Calculated properties

gas-phase reaction Si(NCO)4 → Si(NCO)3 + NCO
functional: a collision-limit estimate on CCSD(T)//PBE0-D3(BJ)
remark: not checked against measurements
log10 of an upper bound on the high-pressure rate constant in s⁻¹ (200 °C): -37.9
log10 of an upper bound on the high-pressure rate constant in s⁻¹ (300 °C): -27.9
log10 of an upper bound on the high-pressure rate constant in s⁻¹ (400 °C): -20.9

gas-phase reaction Ru(PF3)3 → Ru(PF3)2 + PF3
functional: a collision-limit estimate on PBE0-D3(BJ)
remark: not checked against measurements; a ground state's spin is unsure
log10 of an upper bound on the high-pressure rate constant in s⁻¹ (200 °C): -0.1
log10 of an upper bound on the high-pressure rate constant in s⁻¹ (300 °C): 3.2
log10 of an upper bound on the high-pressure rate constant in s⁻¹ (400 °C): 5.5

the gas-phase reaction Ge(OH) → Ge + OH
functional: a collision-limit estimate on ωB97M-V//PBE0-D3(BJ)
remark: not checked against measurements
log10 of an upper bound on the high-pressure rate constant in s⁻¹ (200 °C): -29.4
log10 of an upper bound on the high-pressure rate constant in s⁻¹ (300 °C): -21.5
log10 of an upper bound on the high-pressure rate constant in s⁻¹ (400 °C): -16.0

gas-phase reaction Sn(NMe2)3(OiPr) → Sn(NMe2)2(OiPr) + NMe2
functional: a collision-limit estimate on ωB97M-V//PBE0-D3(BJ)
remark: not checked against measurements
log10 of an upper bound on the high-pressure rate constant in s⁻¹ (200 °C): -6.4
log10 of an upper bound on the high-pressure rate constant in s⁻¹ (300 °C): -1.7
log10 of an upper bound on the high-pressure rate constant in s⁻¹ (400 °C): 1.5

the gas-phase reaction [WOF4]2 → 2 WOF4
functional: a collision-limit estimate on r2SCAN-D4//PBE0-D3(BJ)
remark: not checked against measurements
log10 of an upper bound on the high-pressure rate constant in s⁻¹ (200 °C): 12.0

gas-phase reaction Cu(nacnac)(py) → Cu(nacnac) + pyridine, nacnac: N,N'-dimethyl-2,4-pentanediiminato, py: pyridine
functional: a collision-limit estimate on r2SCAN-D4//PBE0-D3(BJ)
remark: not checked against measurements
log10 of an upper bound on the high-pressure rate constant in s⁻¹ (200 °C): 5.4
log10 of an upper bound on the high-pressure rate constant in s⁻¹ (300 °C): 7.7
log10 of an upper bound on the high-pressure rate constant in s⁻¹ (400 °C): 9.3

gas-phase reaction Mo(CO)5(PH3) → Mo(CO)5 + PH3
functional: a collision-limit estimate on PBE0-D3(BJ)
remark: not checked against measurements
log10 of an upper bound on the high-pressure rate constant in s⁻¹ (200 °C): 0.4
log10 of an upper bound on the high-pressure rate constant in s⁻¹ (300 °C): 3.3
log10 of an upper bound on the high-pressure rate constant in s⁻¹ (400 °C): 5.2

gas-phase reaction SiCpH3 → SiCpH2 + H
functional: a collision-limit estimate on PBE0-D3(BJ)
remark: not checked against measurements
log10 of an upper bound on the high-pressure rate constant in s⁻¹ (200 °C): -22.9
log10 of an upper bound on the high-pressure rate constant in s⁻¹ (300 °C): -15.9
log10 of an upper bound on the high-pressure rate constant in s⁻¹ (400 °C): -11.0